Computed values

## PtZrHfS<sub>6</sub>, two-dimensional structure
r²SCAN results
maximum zone-centre phonon frequency ω<sub>max</sub> of the modelled cell: 335.8 cm^-1

## (001) NaAsF<sub>6</sub> surface in Fm-3m, No. 225, 4.0-Å-thick slab
HSE06 results
electron affinity (EA): 3.43 eV

## Ga<sub>2</sub>AsCl in Pmn2<sub>1</sub>, No. 31
GGA-PBEsol results
remark: doubtful: the cell's symmetry or starting geometry may have kept it from a lower structure
lattice parameter a: 3.964 Å
b-axis lattice constant: 8.435 Å
cell length c: 5.019 Å
ρ: 4.943 g/cm^3
mean NN distance: 2.421 Å
shortest interatomic distance d<sub>min</sub>: 2.378 Å

## KNa2N9 in C2/m
PET-OMat-S (machine-learned potential) results
heat of formation: -0.21 eV atom⁻¹

## (11-20) ordered In<sub>0.2</sub>Ga<sub>0.4</sub>Al<sub>0.4</sub>Sb surface in R3m, No. 160, 4.5-Å-thick slab
r²SCAN results
calculated direct band gap: 1.617 eV

## ordered AlP<sub>0.5</sub>As<sub>0.5</sub> in R3m, No. 160, Bi incorporated on the As sublattice (BiAs), 1-in-13 replacement
HSE06 results
calculated width of the largest electronic gap close to E<sub>F</sub>: 1.867 eV
calculated energy gap between occupied and unoccupied states: 1.867 eV

## (100) ordered Hf<sub>0.5</sub>Ti<sub>0.5</sub>O<sub>2</sub> surface in I-4m2, No. 119, 3.9-Å-thick slab
PET-OMat-S (machine-learned potential) results
surface energy σ: 0.63 J m-2

## KCaCO3F in P-6m2
LDA results
remark: doubtful: it includes the strain energy of another functional's geometry
heat of formation: -2.72 eV atom⁻¹

## (100) PdNa<sub>2</sub>As<sub>2</sub> surface in Cmcm, No. 63, 9.0-Å-thick slab
GGA-PBE results
surface energy σ: 0.38 J m-2

## RuMo in P-6m2, No. 187, Cr incorporated on the Mo sublattice (CrMo), 1-in-18 replacement
r²SCAN results
lattice parameter a: 2.745 Å
cell length c: 4.418 Å
average distance from the dopant site to its 12 nearest neighbors: 2.692 Å
volume change per atom: -0.729 %

## AlGaNP in R3m, No. 160
PBE+D3(BJ) results
calculated electronic band gap: 0.00 eV

## ordered ZrSe<sub>1.5</sub>S<sub>0.5</sub> in Cm, No. 8, two-dimensional structure, 1L
PBE+D3(BJ) results
directional harmonic mean hole mass ⟨1/m<sub>h</sub>*⟩⁻¹: 0.183 m_e